formula, space group, case, measured, method, remark, result
CaMg5N4, P63/mmc, -, -, r²SCAN, -, bulk modulus K 103 GPa
Tm2Ru2Sn, C2/c, -, -, r²SCAN, 4f moments left out, net magnetization 0.00 Bohr magnetons per atom
Cu2Si2O5, C2, -, -, r²SCAN, -, ΔHf -2.08 eV atom⁻¹
LiSrMgGaSe4, I-4, -, -, r²SCAN, -, signed distance to the hull of all other phases (positive above) 43 meV per atom
Al2TaVN4, Pmmn, -, -, a fit to the RPA's screening (on r2SCAN's bands), -, inverse range of the dielectric screening 1.51 Å⁻¹
TiRu8Si7, Pm-3m, -, -, revTPSS, -, ΔHf -0.81 eV atom⁻¹
Cu5Sb2, Ibam, -, -, r²SCAN, -, crystal density 8.74 g/cm^3; signed distance to the hull of all other phases (positive above) 93 meV per atom; cohesive energy per atom 3.41 eV atom⁻¹; Fermi-level density of states 0.30 per eV per atom
VOsIrZn, F-43m, -, -, r²SCAN, -, ΔHf -0.34 eV atom⁻¹
Li2NiGe, F-43m, (111) slab, -, RPBE, -, H adsorption energy (RPBE) -0.31 eV
C3H3N3S3, P-1, -, -, HSE, -, computed minimum direct energy gap 3.09 eV
FeCoPd, P4mm, H_i, -, r²SCAN, -, binding energy of a single interstitial H atom -0.07 eV; partial atomic volume of a single added H atom 2.3 Å^3; change in total cell magnetisation on addition of one hydrogen atom -0.18 μ_B; drop in the cell's total magnetization with one H atom added 0.18 μ_B
IrSbS, Pmn21, -, -, r2SCAN+rVV10, -, net magnetization 0.00 Bohr magnetons per atom
rhombohedral lanthanum cobaltite, -, -, "density = 7.3 g/cm³ (perovskite, from unit-cell volume)", r2SCAN+U, -, crystal density 7.31 g/cm^3; signed distance to the hull of all other phases (positive above) -27 meV per atom
KGaTe2, I4/mcm, -, -, r2SCAN+rVV10, -, shallow-donor binding energy in the hydrogenic effective-mass approximation 41.9 meV; aB* of a hydrogen-like donor 17.4 angstrom; static dielectric constant for point-charge screening 10.0
LiPa2TaO8, P-42m, (111) slab, -, r²SCAN, -, surface energy 0.71 J/m²
TeO3 (tellurium trioxide), R-3c, (21-31) slab, -, r²SCAN, -, valence band maximum below the vacuum level 6.34 eV
Ta2ZnC, P-3m1, -, -, GGA-PBEsol, -, G 110 GPa; Young's modulus E 278 GPa
Ti2WO7, P21/m, (001) slab, -, r2SCAN+rVV10, -, ionisation energy I at the semilocal level 9.15 eV; E_vac − E_CBM (semilocal DFT) 7.18 eV
Mg2Ni3O6, C2/m, -, -, HSE, -, volume 9.6 Å³/atom
Rh2InAl, P4/mmm, (103) surface, -, r2SCAN+rVV10, -, surface energy 1.97 J/m²
In18WN20, Pmn21, (010) slab, -, r²SCAN, -, surface energy 1.26 J/m²
Bi8In3IrTa3SbO28, P1, -, -, HSE, -, computed minimum direct energy gap 2.41 eV; computed band gap with SOC 1.87 eV; crystal density 8.86 g/cm^3; signed distance to the hull of all other phases (positive above) 19 meV per atom
Rh4GaGeAs2, P1, -, -, r2SCAN+rVV10, -, net magnetization 0.00 Bohr magnetons per atom
Sr7Si21N32, Pm, -, -, G0W0 with spin-orbit coupling, -, computed energy band gap 4.31 eV
Zr2Re7N14, C2221, -, -, GGA-PBEsol, -, G 136 GPa; Young's modulus E 339 GPa
MgAl2O4 (magnesium aluminate), Imma, -, -, HSE, -, computed minimum direct energy gap 6.68 eV
MoReSi4, P4/mmm, -, -, r²SCAN, -, net magnetization 0.00 Bohr magnetons per atom
ordered Sr0.5Ca0.5O2H, P-1, -, -, r²SCAN, -, volume 12.5 Å³/atom
K12OS5, P-62m, -, -, r2SCAN+rVV10, -, crystal density 2.16 g/cm^3; signed distance to the hull of all other phases (positive above) 30 meV per atom; cohesive energy per atom 2.86 eV atom⁻¹
Cd8Zn24OTe31, R3m, -, -, r²SCAN, -, volume 29.4 Å³/atom
orthorhombic Ba2SiO4, Pnma, (001) surface, -, r²SCAN, -, surface energy 0.65 J/m²
Ba3AgCdS3F3, Pmm2, (001) slab, -, r²SCAN, may be polar, surface energy 1.73 J/m²